| compound | symmetry | lab value | method | formation energy from the elements [eV/atom] |
|---|---|---|---|---|
| Y3Pd20Ge6 | Fm-3m | - | DFT (r2SCAN) | -0.68 |
| Ag5Sc2F12 | No. 12 | - | DFT (r2SCAN) | -2.44 |
| LaIr2B2 | Fddd | - | DFT (r2SCAN) | -0.85 |
| PuPdSn | No. 194 | - | DFT (r2SCAN) | -0.71 |
| Cs2TlTiCl6 | No. 2 | - | r2SCAN+U+rVV10 | -1.96 |
| AgMo6Se6 | No. 12 | - | r2SCAN+rVV10 | -0.45 |
| Rb3NaU2S6 | No. 12 | - | r2SCAN+rVV10 | -1.72 |
| AgCu2RuF8 | No. 2 | - | DFT (r2SCAN) | -1.70 |
| BaCo(SeO4)2 | No. 148 | - | r2SCAN+U | -1.47 |
| Zr3NiRhIrAl3 | No. 174 | - | DFT (r2SCAN) | -0.88 |
| C4H5N3 | No. 36 | - | r2SCAN+rVV10 | 0.07 |
| L21 Ru2VGe | - | - | DFT (r2SCAN) | -0.42 |
| Ba2Au6GaAl | No. 12 | - | DFT (r2SCAN) | -0.63 |
| Sr2Rh3IrSn4 | No. 115 | - | DFT (r2SCAN) | -0.64 |
| ScCoNiSn | No. 216 | - | DFT (r2SCAN) | -0.47 |
| CsSnF3 | Pnma | - | DFT (r2SCAN) | -2.70 |
| Ca8AlSn2 | Immm | - | DFT (r2SCAN) | -0.39 |
| CaAcPH2 | No. 63 | - | DFT (r2SCAN) | -1.08 |
| Cs2BeZrSe4 | No. 70 | - | r2SCAN+rVV10 | -1.40 |
| BaLaAu2Zn2 | No. 164 | - | DFT (r2SCAN) | -0.66 |
| Ag4Au3Sn2 | C2/m | - | DFT (r2SCAN) | 0.00 |
| Ni2FeV3(PO4)6 | No. 1 | - | r2SCAN+U | -2.32 |
| NH4CsBr2 | No. 141 | - | DFT (r2SCAN) | -0.91 |
| Pu3SeI7 | No. 156 | - | r2SCAN+rVV10 | -1.46 |
| Pr6Fe13Bi | I4/mcm | - | DFT (r2SCAN) | -0.10 |
| Y6As5F | No. 12 | - | DFT (r2SCAN) | -1.92 |
| Th4P3S | No. 166 | - | DFT (r2SCAN) | -1.83 |
| HfPd5Sb | No. 123 | - | DFT (r2SCAN) | -0.67 |
| diindium pentatelluride(II) | No. 15 | In2Te5 (phase not stated): formation enthalpy -175.3 kJ/mol (298.15 K) | r2SCAN+rVV10 | -0.31 |
| Sr2Au3ZnGe4 | No. 115 | - | DFT (r2SCAN) | -0.50 |
| ScCo6Ge4 | No. 187 | - | DFT (r2SCAN) | -0.21 |
| VRuB | No. 189 | - | DFT (r2SCAN) | -0.52 |